According to ωB97X-D3(BJ), the product complex of the gas-phase silylation CoCp(CO)2 + SiH4 → Co(SiH3)(CO)2 + CpH (singlet) has a ΔS(298 K, 1 bar) relative to separated reactants of -154.0 J/(mol K), a r(C–Si) for the extra bond linking the two reactants of 2.67 Å, a C-Si Mayer bond order (extra bond between the reactants) of 0.14 and a Hirshfeld charge of the first reactant fragment of 0.04 e. According to ωB97M-V/C-PCM//B3LYP-D4, the aqueous cleavage of the Sb-O bond of Sb(OH)2-OSb(OH)2 (a cluster model of the native oxide of a III-V compound of Sb) by acid hydrolysis with H3O⁺ (3 extra explicit H2O, [etchant] = 1 M, associative pathway) (remark: this method missed its lab check; in ωB97M-V/SMD it lies below a neighboring minimum, so is no barrier from that side; probably too high, as the hydronium must stay beside the bond) has a Gibbs energy of activation Δ‡G for TS1 measured from the isolated reactants (formation of the Sb-O bond, 25 °C) of 28.6 kJ mol⁻¹. At the harmonic transition-state theory on RPBE//rev-vdW-DF2 level, the reaction Rh(Me-amd)* + H* → Rh* + HMe-amd* on Rh(111) (HMe-amd: N,N'-dimethylacetamidine, Me-amd: N,N'-dimethylacetamidinate) (remark: the saddle is only one stage's, and another may be higher; DFT didn't follow the whole path) shows a base-10 logarithm of the per-site forward rate constant in s⁻¹ at 200 °C and unit coverages of 8.3, a base-10 logarithm of the per-site forward rate constant in s⁻¹ at 300 °C and unit coverages of 9.0, a base-10 logarithm of the per-site forward rate constant in s⁻¹ at 400 °C and unit coverages of 9.5 and a log10(k$_{rev}$/s⁻¹) at 300 °C, per site at unit coverages of 13.1. According to DFT (r2SCAN), an O atom (bonded to 3 In; 2.83 Å from the defect) at an O vacancy holding one H (charge +1; as H on metal; the missing O was bonded to 2 In, 1 Ga and 1 Zn; nearest metals Ga at 1.9 Å, In at 2.4 Å, In at 2.5 Å, Zn at 2.6 Å and In at 3.4 Å) in amorphous In-Ga-Zn-O (In:Ga:Zn = 3:1:1) (remark: such values missed their lab check; a learned potential made the glass) has a ¹⁷O quadrupole coupling constant (C_Q) of 5.64 MHz and an asymmetry parameter of the nuclear quadrupole interaction of 0.31. According to LAK on r²SCAN geometries, an O atom (bonded to 2 In, 1 Ga and 1 Zn; 3.64 Å from the defect) (the lower in coupling of 2 such) at interstitial H (charge -1; as a hydroxyl; nearest metals Zn at 2.5 Å, Ga at 2.8 Å, In at 2.9 Å, Zn at 3.0 Å and Ga at 3.1 Å) in melt-quenched amorphous InGaZnO$_4$ (quench rate 270 K/ps) (remark: such values missed their lab check; a learned potential made the glass; metals trap two of the electrons, and in HSE06 such forms are almost never as stable as charge +1; includes a lasting rearrangement of the glass) has a ¹⁷O quadrupole coupling constant (C_Q) of 2.23 MHz. According to RPBE//rev-vdW-DF2, Mo(NH$_2$)F$_2$* → Mo(HF)(NH)F* on the Mo/N-terminated β-Mo$_2$N(001) surface has an intrinsic activation energy of the surface step, from the adsorbed reactant of 1.42 eV. At the rev-vdW-DF2 level, the splitting of an adsorbed Si$_2$H$_6$ molecule into 2 SiH$_3$ adspecies on Cu(111) (remark: this method missed its lab check; it probably has a faster way to split) shows a transition-state energy relative to the gas-phase reactant of -0.91 eV. At the DFT (r2SCAN) level, the Σ11 (995)/(-3 -3 13)[1-10] asymmetric tilt grain boundary in diamond-cubic Si (remark: not checked against measurements) shows a σ$_{GB}$ (grain boundary energy) of 0.774 J m-2 and an interfacial excess volume per unit area of 0.07 Å. According to rev-vdW-DF2, SiF2I adsorbed on Si-terminated PtSi(011) (axes b < a < c) (remark: this method missed its lab check) has a formation energy (gas-phase reference states: HF, SiH$_4$, HI, H$_2$) of -4.16 eV. According to r²SCAN-D4/SMD//B3LYP-D4, OH⁻-mediated Ge–Si bond scission in the SiGe model cluster Ge(SiH$_3$)$_2$(OH)-SiH$_3$ in water (3 additional explicit water molecules, 1 M etchant, direct pathway without adduct formation) (remark: this method missed its lab check; ωB97M-V's barriers for Ge and SiGe are far above those from measured etch rates) has a Gibbs free energy barrier at 25 °C (largest rise from the reactants or any preceding minimum) of 90.1 kJ mol⁻¹ and a base-10 logarithm of the per-bond Eyring rate in s⁻¹ at 25 °C and an etchant concentration of 1 mol L⁻¹ of -3.0. At the r²SCAN+rVV10 level, dual cation-doped m-HfO$_2$ (P21/c) with Gd on 12.5% and Ge on 6.25% of cation sites and charge-compensating vacancies on 3.12% of O sites (relaxed lattice parameters and positions (zero stress), one Hf$_{26}$Gd$_4$Ge$_2$O$_{62}$ SQS, no configurational averaging) (remark: a more distorted form of the stress-free monoclinic phase is lower) shows an average dynamical charge of Gd, Born (transverse) of 3.94 e, an average dynamical charge of Hf, Born (transverse) of 5.04 e, an average dynamical charge of Ge, Born (transverse) of 4.36 e and an average dynamical charge of O, Born (transverse) of -2.51 e. According to scalar-relativistic LDA, a neutral Sb atom interacting with a neutral Ba atom in vacuum (lowest electronic state found, classical scattering, repulsive part of the potential, vs. center-of-mass energy) (remark: not checked against measurements) has a transport cross-section σ$_{tr}$ at E = 100 eV of 6.24 Å², a transport cross-section σ$_{tr}$ at E = 300 eV of 3.87 Å², a transport cross-section σ$_{tr}$ at E = 1000 eV of 2.14 Å² and a transport cross-section σ$_{tr}$ at E = 3000 eV of 1.14 Å². According to hybrid DFT (HSE06), C on Dy's site in Dy2O3 (Ia-3) (on the 24d site with 6 O neighbours at a mean 2.28 Å) has a d$_{NN}$(C–O) at q = +1 of 1.27 Å, a C off-site displacement, q = +1 of 1.18 Å, a d$_{NN}$(C–O) at q = -1 of 1.30 Å, a C off-site displacement, q = -1 of 1.73 Å, a d$_{NN}$(C–O) at q = -3 of 1.48 Å and a C off-site displacement, q = -3 of 2.22 Å. According to ωB97M-V//ωB97X-D3(BJ), CO neutral loss (Rh(SiH$_3$)(CO)$_2$⁻ → Rh(SiH$_3$)(CO)⁻, gas phase) (remark: not checked against measurements) has a ΔE$_{diss}$(0 K) of 1.49 eV. According to ωB97M(2)//PBE0-D3(BJ), the gas-phase reaction Si(NMe2)3(OMe) → SiH(NMe2)3 + HCHO (remark: not checked against measurements) has a single-step enthalpy barrier at 298 K of 313.1 kJ mol⁻¹. According to HSE06-D3(BJ)//r²SCAN+rVV10, a neutral Sb atom on Si's site in Si(001)-(2×1):H at −3.0% in-plane strain (in-plane supercell area of 2.22 nm²) (remark: a state is metallic, and so sensitive to the k-mesh; its electronic state is in doubt; its k-points omit Γ, so the gap may be too wide) has a computed gap of the thin slab with its surface states (with Sb in the sixth atomic layer) of 0.05 eV and a computed gap of the thin slab with its surface states (with Sb in the ninth atomic layer) of 0.05 eV.